crystal  case  functional  remark  decadic logarithm of the uptake rate ratio r(Ru(0001))/r(SiOCH) at 150 °C  decadic logarithm of the uptake rate ratio r(Ru(0001))/r(SiOCH) at 250 °C  decadic logarithm of the uptake rate ratio r(Ru(0001))/r(SiOCH) at 350 °C
Ru(0001) (bare) versus SiOCH, represented by methylated amorphous SiO2 with 2.8 Si–CH3 and 1.4 OH per nm²  initial uptake of RuO4 after the inhibitor thiophene (100 Pa; a layer with a one-molecule gap in each cell wherever it stays), precursor pressure of 10 Pa  transition-state theory on optB88-vdW//r2SCAN+rVV10 (no better than guessing on published processes)  r2SCAN+rVV10 missed its lab check on sticking probabilities; first steps on ideal surfaces, not a film's selectivity; one patch of a glass that a learned potential made; the slab may have a lower form; this approach missed its lab check on selectivity; uptake on Ru(0001) may be too high; uptake on SiOCH may be too low  12.0  10.5  9.5